At the ωB97M-V//ωB97X-D3(BJ) level, the gas-phase dissociation WF5(NHtBu) → WF5 + NHtBu (remark: not checked against measurements) shows a BDE(0 K) of 3.14 eV. At the r2SCAN level, an O atom (bonded to 1 In, 1 Ga and 1 Zn; 2.35 Å from the defect) at interstitial H (charge +1; as a hydroxyl; nearest metals Zn at 2.4 Å, In at 2.6 Å, In at 2.9 Å, In at 3.1 Å and Ga at 3.2 Å) in low-density a-InGaZnO₄ model with ρ = 5.24 g·cm⁻³ (remark: such values missed their lab check; a learned potential made the glass) shows an electric quadrupole coupling constant C_Q of the O-17 nucleus of 4.37 MHz and an electric field gradient asymmetry parameter of 0.27. According to B2GP-PLYP-D3(BJ)//ωB97X-D3(BJ), the gas-phase dissociative ionization e⁻ + Te(SMe)2 → Te(SMe)⁺ + SMe + 2 e⁻ (remark: not checked against measurements; a ground state's spin is unsure) has a thermochemical threshold at 0 K of 10.23 eV. At the r2SCAN level, oxygen vacancy in amorphous mixed In–Ga oxide, metal ratio In:Ga = 1:5 (180-atom sample no. 4, Fermi level at the conduction band minimum, against ½O2) (remark: a learned potential made the glass; not checked against measurements; corrected for the glass's own relaxation) shows a formation plus migration energy for long-range diffusion, from the lowest-energy site, charge state +2 of 3.94 eV. According to LAK on r2SCAN geometries, a Zn atom (neighbours O at 1.90, 1.93, 1.94 and 2.03 Å; nearest metal Zn at 2.90 Å; 2.32 Å from the defect) at interstitial H (charge +1; as a hydroxyl; nearest metals Zn at 2.3 Å, Zn at 2.6 Å, In at 2.6 Å, In at 2.6 Å and Ga at 2.8 Å) in amorphous In-Ga-Zn-O (In:Ga:Zn = 5:1:3) (remark: such values missed their lab check; a learned potential made the glass) has a ⁶⁷Zn quadrupolar coupling constant C_Q of 17.8 MHz and an electric field gradient asymmetry parameter of 0.09. At the RPBE//rev-vdW-DF2 level, decomposition of adsorbed W(C₂H₅)F₃ to adsorbed WF₃ and adsorbed C₂H₅ on the W(110) surface shows a barrier height from the adsorbed reactant to the transition state of 0.61 eV. According to HSE06-D3(BJ)//r2SCAN+rVV10, the reaction SiH2Cl2(g) → SiH2Cl* + Cl* (dissociative adsorption) at the two atoms of one dimer (bare Si and bare Si) on otherwise H-terminated Si₀.₅Ge₀.₅(001)-(2×1) (2.46 nm² cell) (remark: r2SCAN+rVV10 missed its lab check on barriers; one random arrangement of the alloy) has an activation energy from the adsorbed state of 0.10 eV, a transition state energy with respect to the isolated reactants of -0.46 eV, a reverse barrier of 2.07 eV and an overall energy barrier (largest rise from any state to a later one) of 0.10 eV. According to DD-PBE0 on r2SCAN+rVV10 geometries, rutile TiO2 with 1 Zr for Ti in 8 formula units (stress-free, space group C2/m) (remark: not checked against measurements) has a computed bandgap of 3.23 eV.